- Ga4Al3As7 (space group R3m), ordered R3m structure with 14% unlike-atom pairs: LAK (remark: doubtful: it includes the strain energy of another functional's geometry) formation enthalpy -0.52 eV per atom